Calculated properties

- slab model of the orthorhombic Pbcn ZrO2 (011) surface (free-standing, 12 cation layers), indexed on a 5.0 × 5.6 × 5.2 Å cell, bare: r2SCAN on r2SCAN+rVV10 geometries (remark: not checked against measurements; the Pbcn crystal isn't quite a minimum; the film left that phase as it relaxed, and what it became depends on the search) slab energy in excess of the bulk crystal divided by the total area of both surfaces 1.566 J/m2, energy with respect to the bulk monoclinic (P21/c) phase 439.0 meV per cation, abs. face-to-face vacuum-level offset 0.01 eV